Simulation summary

* InGaZnO4 quenched into the amorphous state at 270 K ps⁻¹, O atom (bonded to 1 In, 1 Ga and 1 Zn at 1.82 to 2.06 Å), sample 5, generated by quenching, no defect introduced: DFT-r2SCAN (remark: such values missed their lab check; a learned potential made the glass) ¹⁷O quadrupole coupling C_Q (eQV_zz/h) 6.23 MHz, electric field gradient asymmetry parameter 0.51